DFT results

At the DD-PBE0 on HSE06 geometries level, Zn on Y's site in cubic Y2O3 (space group Ia-3) (charge +1, spin 1, on the Y site with 6 O at a mean 2.28 Å, about C2 symmetry, nucleus: Y with 6 O at 2.24 to 2.33 Å, 2.26 Å from the atom with the most spin, mean of 2 alike) (remark: a lower, rearranged state exists; the isotropic part lacks core polarization) shows an isotropic ⁸⁹Y hyperfine coupling a of 4.17 MHz and an axial ⁸⁹Y hyperfine coupling b (A∥ = a + 2b) of 0.09 MHz.